Simulation summary

crystal	case	theory	remark	log10 k_fwd (k_fwd in s⁻¹, adsorbed reactant) at 250 °C
a-SiO2 (4.1 OH/nm²)	reaction O-H* + Ru(EtCp)2 → O-Ru(EtCp)* + EtCpH (Ru(EtCp)2 = bis(ethylcyclopentadienyl)ruthenium) at a full inhibitor layer of butyltrihydroxysilane (bound by Si(nBu)(OH)3 + H* → SiC4H11O2* + H2O; 2.8 per nm²), A = 1.45 nm², P = 10 Pa	transition-state theory on ωB97M-V//r2SCAN+rVV10	not checked against measurements; from a constrained structure, not a true saddle; one patch of a glass that a learned potential made; the slab has a lower form; with estimated vibrations	-20.3
a-Si3N4 slab terminated by NH2 (4.3 nm⁻²) and NH (4.3 nm⁻²)	reaction [C2H3O2]* + Ru(EtCp)(dmpd) → dmpd* + [C2H3O2]Ru(EtCp) (Ru(EtCp)(dmpd) = (2,4-dimethylpentadienyl)(ethylcyclopentadienyl)ruthenium) at a full inhibitor layer of acetic acid (bound by AcOH + NH2* → C2H3O2* + NH3; 4.3 per nm²), less one molecule per cell,, A = 1.16 nm², P = 10 Pa	transition-state theory on rev-vdW-DF2//r2SCAN+rVV10	not checked against measurements; from a constrained structure, not a true saddle; its edge-sharing tetrahedra may be unusually reactive; one patch of a glass that a learned potential made; the slab has a lower form; with estimated vibrations	-33.4
a-HfO2 (6.7 OH/nm²)	reaction O-[C3H9Si]* + Hf(OtBu)4 → O-Hf(OtBu)3* + [C3H9Si]OtBu (Hf(OtBu)4 = tetrakis(tert-butoxo)hafnium) at a full inhibitor layer of (dimethylamino)trimethylsilane (bound by SiMe3(NMe2) + H* → SiC3H9* + C2H7N; 2.5 per nm²), less one molecule per cell,, A = 1.19 nm², P = 10 Pa	transition-state theory on ωB97M-V//r2SCAN+rVV10	not checked against measurements; an unconfirmed saddle; crowded by its periodic images; one patch of a glass that a learned potential made; with estimated vibrations	-8.5
bare W(110)	reaction SiH(NMe2)3 → SiH(NMe2)2* + NMe2* (SiH(NMe2)3 = tris(dimethylamino)silane) at a full inhibitor layer of (dimethylamino)trimethylsilane (bound by SiMe3(NMe2) → SiC5H14N* + ½ H2; 2.0 per nm²), 1.48 nm² cell, gas at 10 Pa	transition-state theory on rev-vdW-DF2//r2SCAN+rVV10	not checked against measurements; an unconfirmed saddle; other bonds change too; the inhibitors move aside, over an unknown barrier; with estimated vibrations	-4.6